Calculated properties

Crystal; Symmetry; System; Theory; Remark; Strain normal to the (0001) plane [%]
TiSiC2; #186; +1.5% (0001) biaxial strain; PBE; -; -1.417
α-silicon nitride; -; -0.75% (0001) biaxial strain; PBE; -; 0.419
Sn3TiS7Te; #160; +1.5% (0001) biaxial strain; PBE; -; -0.906
AlGa2In3P6; #156; -2.4% (0001) biaxial strain; PBEsol; -; 1.367
ordered In0.5Ga0.5S0.5Se0.5; #160; -0.8% (0001) biaxial strain; PBE+D3(BJ); -; 0.512
ordered W0.5Mo0.5Se2; #187; +0.8% (0001) biaxial strain; rev-vdW-DF2; -; -0.379
ordered In0.5Ga1.5O3; #146; -0.8% (0001) biaxial strain; PBEsol; -; 0.676
GdZnTl; P63/mmc; +0.8% biaxial strain in the (0001) plane; PBEsol; -; -0.815
ZnS; P63mc; +1% biaxial strain in the (0001) plane; PBEsol; -; -0.707
ZnMg2O3; #164; -1.6% (0001) biaxial strain; PBEsol; -; 0.859
ScInN2; R-3m; -2.4% biaxial strain in the (0001) plane; PBEsol; -; 1.386
NbW3S7Se; #156; +2% (0001) biaxial strain; r2SCAN+D3(BJ); -; -0.661
Al3Sc4N7; #166; -2% (0001) biaxial strain; r2SCAN; -; 0.685
MoHfCN; #156; -1.2% (0001) biaxial strain; r2SCAN; -; 0.877
ordered KCl0.5Br0.5; #166; -1% (0001) biaxial strain; PBEsol; -; 1.096
ordered Hg0.5Zn0.5S0.5Se0.5; #156; -1.5% (0001) biaxial strain; PBE; -; 1.101
Ga4Br7; #166; +0.75% (0001) biaxial strain; r2SCAN; -; -0.187
HfWS2Te2; #187; -3% (0001) biaxial strain; rev-vdW-DF2; doubtful; 1.810
hexagonal diamond silicon; -; +3% (0001) biaxial strain; PBEsol; -; -0.966
ordered WSe0.25Te1.75; #156; +2% (0001) biaxial strain; rev-vdW-DF2; -; -0.968
InN (indium(III) nitride); -; -1.2% (0001) biaxial strain; PBE; -; 0.867
In2CS; #156; +1% (0001) biaxial strain; PBEsol; -; -0.480
Mo2Zr3N5; #166; -1% (0001) biaxial strain; PBEsol; -; 1.067
Ge2As2Te5; P-3m1; +4.5% biaxial strain in the (0001) plane; rev-vdW-DF2; -; -4.755